hydroxylated m-HfO2(-111) with terminal and bridging OH coverages of 2.3 and 2.3 nm⁻², O atom (in MoO2; bonded to Mo, and to Hf of the surface) of the adsorbed product of the step O-H* + O-MoO2Cl* → (O)2MoO2* + HCl (earlier: MoO2Cl2 binds at O-H and loses Cl as HCl), adsorbate coverage of 0.76 per nm² / PBEsol ΔSCF on r²SCAN+rVV10 geometries (remark: its lab check passed, but had no case like this; the product may have lower forms) / O 1s BE (vs. E_vac of the adsorbate-free surface, one-point calibration to experiment): 535.41 eV / ΔBE(O 1s) vs. the substrate peak: 0.06 eV
amorphous Al2O3 with 7.2 F per nm², O atom (bonded to C, and to Al of the surface) of intact adsorbed hexafluoroacetylacetone (enol), coverage 0.90 per nm² / HSE06 ΔSCF on r²SCAN+rVV10 geometries (remark: its lab check passed, but had no case like this; one small patch, and a learned potential made the glass; the surface is metastable, as it has a lower form) / O 1s BE (vs. E_vac of the adsorbate-free surface, one-point calibration to experiment): 539.36 eV / ΔBE(O 1s) vs. the substrate peak: 1.64 eV
α-cristobalite SiO2(101) with 4.9 Q³ silanols/nm², surface O atom (bonded to Si, and to Si of the adsorbate; 0.1 Å above the adsorbate-free surface's top heavy atom) beside the adsorbed product of the step O-SiHCl2* + O3 → O-SiCl2(OOOH)* (earlier: SiHCl3 binds at O-H and loses Cl as HCl), adsorbate coverage of 0.61 per nm² / PBEsol ΔSCF on r²SCAN+rVV10 geometries (remark: its lab check passed, but had no case like this; the product may have lower forms) / O 1s BE (vs. E_vac of the adsorbate-free surface, one-point calibration to experiment): 538.29 eV / ΔBE(O 1s) vs. the substrate peak: 0.35 eV
TiN(111)/HfO2(001)/TiN(111) heterostructure with HfO2 in the monoclinic phase, added O atom (bonded to 1 Hf at 1.97 Å and 3 Ti at 2.01 to 2.09 Å; 0.9 Å outside the electrode's outer plane) at interstitial O (0.9 Å outside the electrode's outer plane) in a stack / r²SCAN ΔSCF (remark: atoms' shifts narrowly missed their lab check; one small model of the interface; the oxide's binding energies are probably too high) / O 1s BE (vs. EF, calibrated to one measured line): 531.23 eV
hydroxylated (0001) surface of hexagonal La2O3 with 10.0 OH groups per nm², O atom (in C6H17HfN2O; bonded to H and Hf, and to La of the surface; accepting an H bond from O) of the adsorbed product of the step O-Hf(NEtMe)3* + H2O → O-Hf(NEtMe)2(OH)* + HNEtMe (earlier: Hf(NEtMe)4 binds at O-H and loses NEtMe as HNEtMe), adsorbate coverage of 0.83 per nm² / r²SCAN ΔSCF on r²SCAN+rVV10 geometries (remark: its lab check passed, but had no case like this; one of several forms of this termination; the surface is metastable, as it has a lower form; the product may have lower forms; a little less sure, as it converged slowly) / O 1s BE (vs. E_vac of the adsorbate-free surface, one-point calibration to experiment): 534.89 eV
(-111)-oriented monoclinic ZrO2 after surface hydroxylation (4.5 × 10¹⁴ OH/cm² in bridging sites), O atom (bonded to C) of intact adsorbed CO, adsorbate coverage of 0.75 per nm² / r²SCAN ΔSCF on r²SCAN+rVV10 geometries (remark: its lab check passed, but had no case like this; less sure, as electrons probably drifted into a level that the hole pulls down) / O 1s BE (vs. E_vac of the adsorbate-free surface, one-point calibration to experiment): 540.25 eV / ΔBE(O 1s) vs. the substrate peak: 5.59 eV / ΔBE_final(O 1s) vs. substrate peak: 1.55 eV
TiO2(001) (anatase, hydroxylated, terminal OH at 4.7 nm⁻²), surface O atom (bonded to H and Ti, and to Ti of the adsorbate; donating an H bond to O; 0.1 Å above the adsorbate-free surface's top heavy atom) beside the adsorbed product of the step O-TiI3* + H2O → O-TiI2(OH)* + HI (earlier: TiI4 binds at O-H and loses I as HI), adsorbate coverage of 0.78 per nm² / r²SCAN ΔSCF on r²SCAN+rVV10 geometries (remark: its lab check passed, but had no case like this; the real surface's full reconstruction is left out; the product may have lower forms) / O 1s BE (vs. E_vac of the adsorbate-free surface, one-point calibration to experiment): 536.46 eV / ΔBE(O 1s) vs. the substrate peak: 0.81 eV / O 1s XPS shift due to initial-state effects, measured from the substrate's own peak: 0.00 eV / ΔBE_final(O 1s) vs. substrate peak: 0.81 eV
hydroxylated bixbyite Y2O3(111), with 3.1 bridging OH per nm², surface O atom (bonded to 2 Y, and to Si of the adsorbate; 0.1 Å above the adsorbate-free surface's top heavy atom) beside reacted SiMe3Cl (split into C3H9Si (on O) and Cl (on Y)), coverage 0.52 per nm² / HSE06 ΔSCF on r²SCAN+rVV10 geometries (remark: its lab check passed, but had no case like this; other products may be lower) / O 1s BE (vs. E_vac of the adsorbate-free surface, one-point calibration to experiment): 534.30 eV / ΔBE(O 1s) vs. the substrate peak: 1.49 eV